HSE06 gives rhombohedral Fe₂MoO₆ in R3m a formation enthalpy of -1.7 eV per atom. r2SCAN predicts that monoclinic CaSiO₃ in P2₁/m has a net magnetization of 0.0 μB per atom. r2SCAN+U predicts that tetragonal DyNiPtO₄ in P4/mmm (remark: 4f moments left out) has a max. atomic moment of 1.03 Bohr magnetons, a μ_0M_s of 0.05 T, a spin polarization ratio at the Fermi energy (absolute value) of 59 % and an energetic preference for ferromagnetism over the lowest-lying alternative ordering of 9 meV per magnetic atom. r2SCAN+U predicts that monoclinic KFeO₂ in Cc has a calculated electronic band gap of 3.6 eV. HSE06 fit to orders, Monte Carlo predicts that monoclinic NiFeHTeO₆ in P2₁ (transition: Néel) has a Néel temperature from HSE06 energy mapping of 131 K. r2SCAN gives tetragonal TiTa₂AgZnSn₂Ge in P4bm an atomic volume of 19 A^3/atom. PBEsol predicts that hexagonal Ta₅AuC₄ in P6₃/mmc has a G of 126.7 GPa and a Young's modulus E of 331 GPa. r2SCAN gives orthorhombic Zr₂Fe₂In in Cmmm a formation enthalpy of -0.2 eV per atom.